Computed values

Y2Pd3RhGe4 [C222], Ni_Pd (4-fold site), 1 out of 9
functional: r2SCAN meta-GGA
substitution energy: 0.38 eV

rhombohedral KNbO3 [R3m], Cd_Nb, 1 out of 7
functional: DFT (PBEsol)
remark: doubtful: the cell isn't fully relaxed
substitution energy: 11.09 eV

LaZnSbS [R-3m], Te substituting for Sb, 1 in 8
functional: r2SCAN-L
remark: doubtful: it includes the strain energy of another functional's geometry
substitution energy: -0.35 eV

ZrVCu2Ge4 [P4mm], Al_Ge (next to 4 Cu and 4 V), 1 out of 16
functional: r2SCAN meta-GGA
substitution energy: -0.24 eV

HfGeS [P4/nmm], Ga_Ge, 1 out of 8
functional: r2SCAN+SOC
substitution energy: -0.30 eV

ordered Ge0.0625Si0.9375 [R3], Al_Si (site 5 of 7), 1 out of 30
functional: HSE06 hybrid DFT
remark: doubtful: it includes the strain energy of another functional's geometry
substitution energy: 0.52 eV

InAl5Sb6 [P3m1], Sn_In, 1 out of 4
functional: DFT (PBEsol)
substitution energy: 0.84 eV

Yb2MnSe4 [I41/amd], Cr_Mn, 1 out of 4
functional: MS-B86bl
remark: doubtful: it includes the strain energy of another functional's geometry
substitution energy: 1.61 eV

CaGeO3 wollastonite [P-1], Sn_Ge (site 2 of 3), 1 out of 6
functional: DFT (PBEsol)
substitution energy: 1.48 eV

AgAlO2 [P63/mmc], Tl substituting for Al, 1 in 8
functional: OFR2
remark: doubtful: it includes the strain energy of another functional's geometry
substitution energy: 7.88 eV

ordered In0.6Ga0.4P0.8As0.2 [I-4m2], Sn_In (next to 2 As and 2 P), 1 out of 9
functional: r2SCAN meta-GGA
substitution energy: 1.52 eV

Mn2FeGaC [P2/m], N_C, 1 out of 6
functional: PET-OMat-S (machine-learned potential)
substitution energy: -0.74 eV